Formula & Symmetry & System & Method & Remark & Result \\
\hline
Nb4N3 & I4/mmm, #139 & H_i defect, at 1 bar H2, assuming no compound formation & RPBE on rescaled r²SCAN geometries & not checked against measurements & log10 of the hydrogen solubility (atoms per host atom) at 800 °C -2.1 \\
NbB2 & P6/mmm, #191 & H_i defect, at 1 bar H2, assuming no compound formation & r²SCAN & not checked against measurements; the real crystal is probably full of vacancies, unlike this ideal one & log10 of the hydrogen solubility (atoms per host atom) at 100 °C -35.9; log10 of the hydrogen solubility (atoms per host atom) at 400 °C -21.5; log10 of the hydrogen solubility (atoms per host atom) at 800 °C -14.8 \\